Simulation summary

theta-aluminum(III) oxide [C2/m], interstitial Mo diffusion, path: the lowest for long-range travel along one line, charge +2; GGA-PBEsol (remark: not checked against measurements); activation energy for migration 0.81 eV
Ru(0001)-(2×2) with 0.25 ML of O in hcp sites, Cl atom (bonded to Si; one of 2 alike) of intact adsorbed SiMeCl3, θ = 0.99 nm⁻²; r2SCAN ΔSCF on r2SCAN+rVV10 geometries (remark: its lab check passed, but had no case like this; at best metastable, as a reacted form is lower; the hole is probably overscreened in this small cell; a charge-transfer final state, so the main line may lie higher); EB(Cl 2p3/2) (EF = 0, calibrated to one experimental line) 200.49 eV
4H-carborundum, Sc-for-Si substitution paired with an interstitial H atom, cubic-like Si lattice site (k), N↑ − N↓ = 1 at charge -1 and 0 at charge -2 (moments in μB), local-minimum but not lowest-energy structure at charge -1; DD-r2SCAN (remark: one charge is never the lowest (negative U)); configuration-coordinate difference ΔQ between the q = -1 and q = -2 equilibrium geometries 1.30 amu^½ Å; largest atomic displacement between the -1 and -2 charge states 0.23 angstrom
β-Si3N4(0001) with 6.0 F and 6.0 NH per nm², O atom (bonded to N and Si of the surface) of adsorbed atomic O, coverage 0.67 per nm²; PBEsol ΔSCF on r2SCAN+rVV10 geometries (remark: not checked against measurements; a bond of the surface opens); O 1s CLS relative to O coordinated to 2 H in an isolated H₂O molecule -2.12 eV
V_O near the orthorhombic Hf₀.₅Zr₀.₅O₂(100)/amorphous Al₂O₃ interface, 5.1 Å from interface 2 in a-Al₂O₃, coordinated by 3 Al; TASK (remark: one site in one model; a lower structure may be missing; the same calculation in HSE06 missed its lab check); effective U for charge state +1 0.09 eV
anion-substituted WZ AlN ([As] = 2.08% of anions), mechanically free, Al₄₈N₄₇As cell, homogeneous polarity inversion along the layered hexagonal pathway; LDA (remark: not checked against measurements); polarization reversal barrier 215.9 meV per formula unit; total energy change on polarization reversal with the dopant configuration frozen 0.0 meV per formula unit; spontaneous polarization Ps (half the switched charge along c) 134.1 μC/cm²
non-crystalline In–Ga–Zn oxide with [In]:[Ga]:[Zn] = 1:3:6, Zn atom (neighbours O at 1.87, 1.90, 1.97 and 2.29 Å; nearest metal Ga at 2.91 Å), defect-free, melt-quenched sample 5; HSE06 ΔSCF on r2SCAN geometries (remark: not checked against measurements; a learned potential made the glass); XPS chemical shift ΔEb of the Zn 2p level relative to its mean in the defect-free film 0.48 eV
Ga vacancy near the interface between Al₂O₃ and In₀.₅Ga₀.₅As(110), 1.0 Å into the In₀.₅Ga₀.₅As from interface 1, the upper (110) face of In₀.₅Ga₀.₅As against Al₂O₃, site bonded to 3 As + 1 O; HSE (remark: one site in one model; one charge is only metastable; includes a wider rearrangement of the stack; not converged with the cell's size; this method missed its lab check); thermodynamic charge-state transition energy (0/-1) from the valence band top of In₀.₅Ga₀.₅As -0.07 eV; EC − Et (0/-1, In₀.₅Ga₀.₅As) 0.59 eV; thermodynamic charge-state transition energy (0/-1) measured from the valence band top of amorphous Al₂O₃ 4.03 eV; thermodynamic transition level (0/-1), energy below the conduction band minimum of amorphous Al₂O₃ 1.41 eV; thermodynamic charge-state transition energy (-1/-3) from the valence band top of In₀.₅Ga₀.₅As 0.94 eV; EC − Et (-1/-3, In₀.₅Ga₀.₅As) -0.42 eV
F-terminated Si(100)-(2×1) (one F per dimer atom), C atom (bonded to 3 H and N; one of 10 alike) of intact adsorbed Ta(NMe2)5, θ = 0.85 nm⁻²; HSE06 ΔSCF on r2SCAN+rVV10 geometries (remark: its lab check passed, but had no case like this; at best metastable, as a reacted form is lower); C 1s binding energy (referenced to the vacuum level of the adsorbate-free surface, calibrated to one measured line) 291.05 eV
second transition structure along the aqueous reaction pathway for F⁻-mediated Ta–O scission in Ta₂O₅ modeled as a TaO(OH)₂-OTaO(OH)₂ cluster, no further explicit waters, etchant at 1 mol/L, a path on which the metal first binds the new group; at this point: Ta-O breaks; ωB97M-V/SMD//B3LYP-D4; Ta–O(leaving group) Wiberg bond index 0.04; IAO charge on the central Ta atom 1.94 e; intrinsic atomic orbital (IAO) charge of the departing oxygen -0.81 e
reaction Al(Me-amd)I* → AlI* + Me-amd* on Al/Cu-terminated η2-CuAl(001) (axes b < c < a), Me-amd: N,N'-dimethylacetamidinate; optB88-vdW//rev-vdW-DF2 (remark: the same calculation in rev-vdW-DF2 missed its lab check; the saddle has no imaginary mode on a rigid slab); Ea from the adsorbed reactant 0.97 eV
surface-bound CH₃CH(CH₃)NCHCH on aluminum-terminated NiAl(100); rev-vdW-DF2; net adsorbate charge (Bader partitioning of the electron density) -1.65 e; adsorption-induced work function change at a coverage of one adsorbate per 1.0 nm² -0.72 eV; wavenumber of the stiffest harmonic adsorbate mode 3012 cm-1
non-crystalline ZrSiO₄, reaction Zr-O + NH3 → Zr-NH2 + H-O of one molecule with one Zr-O bond, for one 2.24 Å bond chosen as representative, with 6 O around the Zr under attack and 1 Si plus 2 Zr around the leaving O, at 106° and 129° to the bond; PBE0-D3(BJ) on r2SCAN+rVV10 geometries (remark: a learned potential made the glass); theoretical Γ-point band gap of the cell before the molecule is introduced 6.17 eV; theoretical Γ-point band gap of the supercell in the pre-reaction complex 6.15 eV
GaAs(110) with coadsorbed OH and H, one on each first-layer Ga and As atom, respectively, Ti atom (in Cl3Ti; bonded to 3 Cl, and to O of the surface) of the adsorbed product of the step O-H* + TiCl4 → O-TiCl3* + HCl, θ = 0.74 nm⁻²; r2SCAN on r2SCAN+rVV10 geometries (remark: the surface is metastable, as it has a lower form; the product may have lower forms; less sure, as electrons probably drifted into a level that the hole pulls down); final-state Bader charge of Ti, including the core-hole charge 1.80 e; core-hole-induced increase in the adsorbate's Bader electron count (overestimates CT) 0.70
HF attack on the Si-O bond of the SiF₃-OAl(OH)₃⁻ cluster, a model of Al silicate, in water, 1 M etchant, 3 more waters treated explicitly, associative channel; ωB97M-V/SMD//B3LYP-D4 (remark: this method missed its lab check; the metal has fewer neighbors than in many solids, so may react far more easily than its film; the metal may hold too few waters; forms with a further bridge, which can be much lower, were left out); gas-phase electronic contribution to ΔG‡ at 25 °C -0.2 kJ/mol; implicit solvation contribution to the free energy barrier at 25 °C 34.4 kJ/mol; vibrational zero-point term in the activation Gibbs energy at T = 25 °C -1.2 kJ/mol; thermal contribution to the activation enthalpy (excluding zero-point energy) at 25 °C -0.5 kJ/mol; −TΔS‡ at 25 °C -0.7 kJ/mol
Mo(CH2CHCH2)Cp(CO)2 adsorbed on Mo(111); optB88-vdW//rev-vdW-DF2 (remark: the same calculation in rev-vdW-DF2 missed its lab check on binding energies; some starts fell apart, so it may be short-lived); harmonic free energy of adsorption at 10 Pa and 200 °C -3.13 eV; harmonic free energy of adsorption at 10 Pa and 300 °C -2.79 eV; harmonic free energy of adsorption at 10 Pa and 400 °C -2.45 eV
the gas-phase ion-pair formation e⁻ + BCl2(OSiMe3) → BCl2⁺ + OSiMe3⁻ + e⁻; CCSD(T)//ωB97X-D3(BJ) (remark: not checked against measurements); thermochemical threshold Eth(0 K) 10.85 eV
amorphous indium zinc oxide with an atomic In:Zn ratio of 2:1, Zn atom (bonded to 4 O at 1.89 to 2.10 Å), defect-free, melt-quenched sample 6; HSE06 on r2SCAN geometries (remark: such values missed their lab check; a learned potential made the glass); C_Q (e²qQ/h) of ⁶⁷Zn -27.4 MHz
amorphous In-Ga oxide (In:Ga = 1:2), Ga atom (with a share of the trapped electrons; neighbours O at 1.87, 1.89 and 1.91 Å; nearest metal In at 2.67 Å; 1.78 Å from the defect) at an O vacancy (charge 0; the missing O was bonded to 1 In and 2 Ga; nearest metals In at 1.7 Å, Ga at 1.8 Å, Ga at 2.8 Å, Ga at 3.1 Å and In at 3.3 Å); LAK ΔSCF on r2SCAN geometries (remark: not checked against measurements; a learned potential made the glass; includes a lasting rearrangement of the glass); XPS chemical shift ΔEb of the Ga 2p level relative to its mean in the defect-free film -0.45 eV
reaction Zr(CH3)(Cp)* → Zr(Cp)* + CH3* on Al-terminated D023-ZrAl3(110); rev-vdW-DF2 (remark: this method puts whole depositions too far uphill); ΔE_rxn (species adsorbed separately) -0.08 eV
amorphous In-Ga-Zn oxide (In:Ga:Zn = 5:1:3), O atom (bonded to 3 In and 1 Zn; to 4 In without the defect; 2.65 Å from the defect) at an O vacancy holding one H (charge -1; as H on metal; the missing O was bonded to 2 In and 2 Zn; nearest metals Zn at 1.7 Å, Zn at 2.0 Å, In at 2.3 Å, In at 2.4 Å and Ga at 3.5 Å); HSE06 on r2SCAN geometries (remark: such values missed their lab check; a learned potential made the glass; it may ionize in a larger cell; metals trap two of the electrons, and in HSE06 such forms are almost never as stable as charge +1); ¹⁷O quadrupole coupling constant (C_Q) -3.38 MHz
Ta₅N₆ [P6₃/mcm], interstitial Pd atom; r²SCAN; partial charge on palladium from Bader analysis 0.24 e; Pd magnetic moment 0 μ_B; relaxation volume 10.7 Å^3; shortest palladium-nitrogen distance 2.02 angstrom
first transition state for Si-N bond cleavage in the silicon nitride cluster model Si(NH₂)₂(OH)-NHSiH₃ by HF in water, 2 further explicit waters, etchant at 1 mol/L, associative path; at this point: Si-O forms; ωB97M-V/SMD//B3LYP-D4; Si–N(leaving group) Wiberg bond index 0.75; IAO charge on the central Si atom 1.78 e; intrinsic atomic orbital (IAO) charge of the departing nitrogen -1.21 e; Wiberg bond index of the forming Si–O bond 0.22
short-circuited VN(001)/PbZr₀.₅Ti₀.₅O₃(001)/VN(001) heterostructure with PbZr₀.₅Ti₀.₅O₃ in the tetragonal P4mm phase, 17 cation planes thick, ending in (Zr,Ti)O2, ordered alloy, rock-salt VN strained to fit the film, abrupt single-domain model, planes counted from the interface that the polarization points away from; r2SCAN+rVV10 (remark: not checked against measurements); LDOS at EF (cation plane 7) 0.00014 per eV per cation; LDOS at EF (cation plane 8) 0.00012 per eV per cation; LDOS at EF (cation plane 9) 0.0037 per eV per cation; LDOS at EF (cation plane 10) 0.0014 per eV per cation; LDOS at EF (cation plane 11) 0.046 per eV per cation; LDOS at EF (cation plane 12) 0.0059 per eV per cation
CH₂C(CH)N adsorbed on θ-CuAl₂(101) (Al/Cu-terminated); optB88-vdW//rev-vdW-DF2 (remark: the same calculation in rev-vdW-DF2 missed its lab check); formation energy taking CH₄(g), NH₃(g) and H₂(g) as reference states 3.01 eV
amorphous SiO₂ with 4.1 OH/nm², reaction O-Si(OMe)3* + H2O → O-Si(OH)(OMe)2* + MeOH (co-reactant's ligand exchange; following O-H* + Si(OMe)4 → O-Si(OMe)3* + MeOH; the grafted Si is bonded to one O of the surface), A = 1.45 nm² per surface cell; transition-state theory on HSE06-D3(BJ)//r2SCAN+rVV10 (remark: r2SCAN+rVV10 missed its lab check on barriers; a higher saddle may lie on the way; one patch of a glass that a learned potential made); log10 k (s⁻¹) for barrier crossing from the adsorbed state, 300 °C 2.1; log10 k (s⁻¹) for barrier crossing from the adsorbed state, 400 °C 3.3
2×1-reconstructed (100) face of germanium with each row consisting of identically oriented SH–Ge–Ge–H dimers, band of the Ge-H stretch of GeH bonded to three Ge (4 modes per cell) at the reacting site before the step S-H* + HfCl4 → S-HfCl3* + HCl, in-plane cell area of 1.3 nm²; r2SCAN+rVV10; lower end of the band's harmonic frequency range 2055 cm-1; harmonic frequency ω of the band's highest-frequency mode 2080 cm-1
Cl on Al sites at the coincidence-matched interface of bilayer graphene with NiAl(110), minimum-energy site, area per solute 1.04 nm², surface cells matched 9:20, θ = 30°, ε_graphene = 0.8% and -1.2%; r2SCAN+rVV10 (remark: an idealized interface, with no sites tried inside the graphene); nearest Al neighbour distance from the Cl solute 2.30 angstrom; nearest Ni neighbour distance from the Cl solute 2.35 angstrom; nearest C neighbour distance from the Cl solute 3.08 angstrom; Bader charge of the chlorine solute -0.74 e; Voronoi atomic volume of segregated Cl 19.6 Å^3
the reaction NH3* → NH2* + H* on Rh(211) precovered with 1.7 hfac per nm², 1.78 nm² cell, hfac: hexafluoroacetylacetonate; optB88-vdW//rev-vdW-DF2 (remark: the same calculation in rev-vdW-DF2 missed its lab check on clean surfaces' barriers; the layer has a lower arrangement that the search missed; the search may have missed a lower arrangement of the layer; the clean surface's cell may differ in width); transition-state energy relative to that on the clean surface, both referenced to the gas phase -0.16 eV
amorphous In-Ga oxide (In:Ga = 2:1), In atom (bonded to 5 O and 1 H; to 6 O without the defect; 1.84 Å from the defect) at an O vacancy holding one H (charge -1; as H on metal; the missing O was bonded to 2 In and 1 Ga; nearest metals Ga at 1.6 Å, In at 1.9 Å, In at 2.4 Å, In at 3.1 Å and Ga at 3.1 Å); r²SCAN (remark: such values missed their lab check, which had only other elements; a learned potential made the glass; metals trap two of the electrons, and in HSE06 such forms are almost never as stable as charge +1); ¹¹⁵In NMR quadrupolar coupling parameter C_Q 233 MHz; electric-field-gradient (EFG) asymmetry η 0.14
Si(001) with an overlayer of Si₄O₅N₂, O atom (bonded to 2 Si at 1.63 to 1.64 Å with an angle of 130°; 0.2 Å from the defect's centre; 3.2 Å into the amorphous Si4O5N2 from the interface) at an N vacancy (charge 0; spin moment 1 μB; 3.0 Å into the amorphous Si4O5N2 from the interface) in a stack; HSE06 ΔSCF (remark: atoms' shifts narrowly missed their lab check; one small model of the interface; the mean of any spin-split line; atoms move off their sites); defect-induced shift in the O 1s binding energy of the same atom 0.24 eV
clean ZnO(101̄0) surface (wurtzite, B4), reaction SiH2(NEt2)2 → SiH2(NEt2)* + NEt2* (dissociative adsorption), A = 1.34 nm² per surface cell; r2SCAN+rVV10 (remark: this method missed its lab check on barriers; a higher saddle may lie on the way; crowded by its periodic images; the saddle may be that of another motion); activation barrier from the adsorbed state 1.09 eV; transition-state energy relative to the separated reactants -2.04 eV; reverse activation energy 0.01 eV